Simulation summary

formula & case & theory & remark & shortest Si–Si bond length [Å] & largest bonded Si–Si distance [Å] & surface–adsorbate Si–Cl bond length [Å] \\
\hline
Si(100)-p(2×2) (clean, buckled dimers) & surface Si atom (bonded to 3 Si, and to Cl of the adsorbate; 0.3 Å below the adsorbate-free surface's top heavy atom) beside reacted Si2Cl6 (split into Cl5Si2 (on Si) and Cl (on Si)), surface concentration Γ = 0.85 nm⁻² & r²SCAN+rVV10 & other products may be lower & 2.36 & 2.41 & 2.08 \\